Calculated properties

When Ti3NiGe2Si2 in Pmm2, orthorhombic is calculated with r2SCAN, the atomic volume is 14.8 Å3/atom.
When V2MnSn5Si in C2, monoclinic (biaxially strained by +2.4% in the (001) plane) is calculated with PBEsol (remark: doubtful), the atomic volume is 18.7 Å3/atom.
When CrPSiO in Pmc21, orthorhombic (moments aligned in the same direction) is calculated with PBEsol, the atomic volume is 15.4 Å3/atom.
When C20Br14N4 in P-1, triclinic (under an applied pressure of 3 GPa) is calculated with rVV10, the atomic volume is 16.6 Å3/atom.
When Ge2C3 in R3m, rhombohedral (under an applied pressure of 2 GPa) is calculated with MACE-MPA-0 (machine-learned potential), the atomic volume is 11.1 Å3/atom.
We ran r2SCAN on MgCd3Zn2S6 in P3m1, trigonal (biaxially strained by -1% in the (11-20) plane) and found that its atomic volume is 22.8 Å3/atom.
When V3Ta2Al in P4/mmm is calculated with r2SCAN, the atomic volume is 15.2 Å3/atom.
When CoPSe in P21/c (at 12 GPa) is calculated with HSE06, the atomic volume is 13.6 Å3/atom.